crystal & symmetry & system & method & result \\
\hline
Pb$_{2}$ZrSnO$_{6}$ & P4/mmm, #123 & - & HSE06@PBE & calculated E$_{gap}$ 3.54 eV \\
Ga$_{4}$Al$_{3}$As$_{7}$ & Cm, #8 & (100)-plane biaxial strain: -2.4% & MACE-MPA-0 (machine-learned potential) & strain energy 13.01 meV atom⁻¹; average in-plane stress (tensile positive) -3.773 GPa \\
AgInPCl & P3m1, #156 & - & DFT-PBEsol & average volume per atom 25.6 Å3/atom \\
ZrTaW$_{2}$N$_{4}$ & R-3m, #166 & - & DFT-PBEsol & density of states within about 0.2 eV of the Fermi energy 0.480 states/eV per atom \\